- trigonal Y9Al3S2O in P-3m1: SevenNet-0 (machine-learned potential) (remark: doubtful: the cell and its end members may not have kept one structure) ΔE_mix vs. Pm-3m Y3AlO and Pm-3m Y3AlS -6.258 meV per atom
- trigonal Y9Al3SO2 in P-3m1: AM05 (remark: doubtful: it includes the strain energy of another functional's geometry) ΔE_mix vs. Pm-3m Y3AlO and Pm-3m Y3AlS 7.517 meV per atom